rhombohedral Ga4AlN2As3 (space group No. 160) was studied in BEEF-vdW (remark: doubtful: it includes the strain energy of another functional's geometry), where its formation energy equals -0.14 eV per atom. Within r²SCAN+D4, ThCuPO (space group P4/nmm) is found to have a formation energy of -2.22 eV per atom. Within DFT (PBEsol), rhombohedral HfZrVSe6 (space group No. 146) (remark: doubtful: it includes the strain energy of another functional's geometry) is found to have a formation energy of -1.07 eV per atom. Within DFT (PBEsol), cubic Po2SO3 (space group No. 224) is found to have a formation energy of -0.41 eV per atom. monoclinic TiMnSe4 (space group No. 12) was studied in vdW-DF2 (remark: doubtful: it includes the strain energy of another functional's geometry), where its formation energy equals -0.73 eV per atom. Within DFT (r2SCAN), orthorhombic Sn4Cd4S4Te3Se (space group No. 42) is found to have a formation energy of -0.42 eV per atom. Within mBEEF, tetragonal FePt4Ni4 (space group No. 139) (remark: doubtful: it includes the strain energy of another functional's geometry) is found to have a formation energy of -0.23 eV per atom. cubic Y4Po3Te (space group No. 221) was studied in DFT (PBEsol), where its formation energy equals -1.07 eV per atom.